* N vacancy decorated with 2 F atoms in the interfacial region of Al2O3 on GaN(0001), 0.9 Å into the GaN from interface 2, the N face, (000-1), of GaN against Al2O3: HSE06 (remark: one site in one model; a lower state of another sort isn't counted; includes a wider rearrangement of the stack; its depth differs with its charge; not checked against measurements) binding energy (positive if bound) relative to 2 separate atoms of interstitial F 5.1 Å into the GaN (Fermi level at the VBM of GaN) 6.63 eV